First-principles data

With r2SCAN+rVV10 with HSE06 band edges, we obtain for a S vacancy (V(S)) in monoclinic Ag2HgGeTe3S [Cm, #8] (under the most favorable growth conditions for the defect) (remark: further charges may be stable) a formation energy (EF = Eg/2) of 1.13 eV.